Simulation summary

| Crystal | Space group | Functional | Remark | Enthalpy of mixing ΔH_mix from the Imm2 end members SnGe9 and SnSi9 [meV/atom] |
|---|---|---|---|---|
| SnSi3Ge6 | Cm | r²SCAN-L | doubtful: it includes the strain energy of another functional's geometry | 15.22 |